DFT results

Formula, Theory, Shortest bond from adsorbate Al to surface Ta [Å], Shortest bond from adsorbate Al to surface Al [Å], Shortest bond from adsorbate Br to surface Al [Å], Al-Br bond length within the adsorbate [Å], Al-C bond length within the adsorbate [Å], C-H bond length within the adsorbate [Å]
Al(CH3)Br2 adsorbed on Al-terminated Al3Ta(110), rev-vdW-DF2, 2.80, 2.99, 2.51, 2.58, 1.98, 1.10